## rhombohedral Bi, substitutional Ag dopant, 1 of 32 replaced
SevenNet-l3i5 (machine-learned potential) results
substitution energy E_sub: 0.6 eV

## trigonal Pd₂Si (P31m), Mg-on-Pd substitution (4-fold site), 1 of 18 replaced
GAM results
remark: doubtful: it includes the strain energy of another functional's geometry
substitution energy E_sub: 1.6 eV

## cubic CaLaAuSn (F4̄3m), Sb-on-Sn substitution, 1 of 8 replaced
LDA results
remark: doubtful: it includes the strain energy of another functional's geometry
substitution energy E_sub: -0.7 eV

## hexagonal YInO₃ (P6₃cm), Mo-on-In substitution, 1 of 6 replaced
r2SCAN+D3(BJ) results
substitution energy E_sub: 1.5 eV